First-principles data

According to DFT-LDA, the Na-Pd-In compound NaPd$_2$In in I4/mmm has a ΔH$_f$ of -0.4 eV/atom.